First-principles data

At the PBEsol level, hexagonal LuCuSn in #186 (r2SCAN lattice parameters and atomic positions) shows an average Fermi velocity of 6.29 ×10⁵ m/s.

According to RPBE//rev-vdW-DF2, the reaction Rh(EtCp)(CO)* → Rh(CO)* + (EtCp)* on Rh(111) (remark: DFT didn't follow the whole path) has a transition-state energy relative to the adsorbed reactant of 0.82 eV.

According to r2SCAN, the 4H polytype of SiC (P6₃mc) with gallium substituted for 6.25% of its silicon atoms (3.0×10²¹ dopants per cm³) (periodic array of neutral dopants, site beside 4 C (hexagonal), at the undoped r2SCAN lattice, site symmetry 3m) (remark: not checked against measurements; another form is close in energy, and other methods may prefer it) has a ⟨d_NN⟩ around Ga of 1.987 angstrom, a minimum nearest-neighbor bond length d_min of Ga of 1.973 angstrom, a maximum nearest-neighbor (NN) distance d_max of Ga of 1.991 angstrom, a Ga off-centering distance of 0.03 angstrom, an avg. NN bond length of the replaced host atom (undoped) of 1.888 angstrom and a mean linear eigenstrain of the cell of 0.417 %.

According to rev-vdW-DF2, the decomposition of surface-bound CH2N to surface-bound CH2 and nitrogen adatom on Ru(10-15) (remark: this method missed its lab check) has a transition-state energy relative to the adsorbed reactant of 0.89 eV.

According to r²SCAN+rVV10, OH-terminated amorphous SiO2 (restructured, HF uptake of 0.7 molecules nm⁻²) (lateral cell area of 1.45 nm²) (remark: a rebuilt layer, which a real surface needn't reach; from a provisional projection; one patch of a glass that a learned potential made) has a pre-modification mean ICOHP of the back bonds to Si that survive, at surface O that becomes bonded to 1 added H of -8.69 eV and a mean ICOHP of the intact O–Si back bonds after modification, for surface O bonded to 1 added H of -8.96 eV.

According to r²SCAN-D4//ωB97X-D3(BJ), gaseous Ni(MeCp)2 (name: bis(methylcyclopentadienyl)nickel) (remark: the singlet is spin-contaminated, so the true gap is probably about twice this) has a singlet–triplet electronic energy gap (E_S − E_T) of 0.34 eV.

According to r2SCAN, Al-doped polar orthorhombic ZrO2 (Pca2₁) with Al on 6.25% of cation sites and charge-compensating vacancies on 1.56% of O sites (in-plane cell vectors of the polar phase's (001) plane scaled by +1% biaxial strain, own orientation of lowest energy, one special quasi-random Zr30Al2O63 cell) (remark: not checked against measurements) has a calculated bandgap (counting any defect levels) of 4.0 eV.

At the transition-state theory on HSE06-D3(BJ)//r²SCAN+rVV10 (no better than guessing on published processes) level, the initial uptake of PCl3 with no inhibitor on Si0.5Ge0.5(100)-(2×1), with one H on each dimer atom versus amorphous SiO2 with 4.1 OH per nm² (precursor at 10 Pa) (remark: r2SCAN+rVV10 missed its lab check on sticking probabilities; first steps on ideal surfaces, not a film's selectivity; one patch of a glass that a learned potential made; the slab has a lower form; this approach missed its lab check on selectivity; uptake on H-terminated SiGe may be too low) shows a log10 of the uptake rate on H-terminated SiGe over that on SiO2 (400 °C) of -0.4.